Formula	Case	Functional	Remark	Distance from the attacked Ti to the leaving O [Å]	Distance from the attacked Ti to the molecule's N [Å]	Distance from the molecule's N to the transferred H [Å]	Distance from the leaving O to the transferred H [Å]
non-crystalline TiSi2O6	reaction Ti-O + NH3 → Ti-NH2 + H-O of one molecule with one Ti-O bond, at one 2.18 Å bond picked for a low product, with the attacked Ti bonded to 6 O, and the leaving O to 3 Ti at angles of 92° and 98° to the bond, with the molecule beside it, before it reacts	r2SCAN+rVV10	a learned potential made the glass; other bonds change too	3.30	3.38	1.02	2.86